Simulation summary

a free-standing (-111) slab of monoclinic (P21/c) Hf0.5Zr0.5O2 with 6 cation layers (Hf and Zr in alternate planes, bare, doped with 1 Ce for Hf per 44 Å² cell, dopants in the second cation layer) was studied in r²SCAN+rVV10 (remark: not checked against measurements), where its effective coordination number averaged over Ce sites equals 6.7, its mean Ce bond distance equals 2.246 Å, its average Bader charge of Ce equals 2.39 e and its average bond vector change in regions remote from the dopants equals 0.01 Å.